Crystal; Space group; Case; Method; Remark; Hole conductivity effective mass (directional harmonic mean) [mₑ]
Pb2ZrSnO6; #123; -; PBE; doubtful; 1.671
Y2AlInN4; R3m; -; PBE; -; 0.622
NaBiHf2O6; #99; -; PBEsol; doubtful; 1.820
2H-CuGaO2; P63/mmc; +3% biaxial strain in the (0001) plane; r2SCAN+D3(BJ); doubtful; 3.240